crystal	symmetry	method	formation enthalpy [eV per atom]
In-Au-Ni-Sn compound InAuNiSn	P3m1	SCAN+rVV10	-0.28
HfBC	P6_3/mmc	PBEsol	-0.37